{"formula": "rhombohedral NbCr4C3(01-15) surface", "sg": "R-3m, No. 166", "xc": "r2SCAN", "γ_surf [J/m²]": 2.06}
{"formula": "BaRuF5", "sg": "P21/c", "xc": "r2SCAN", "heat of formation [eV atom⁻¹]": -2.91}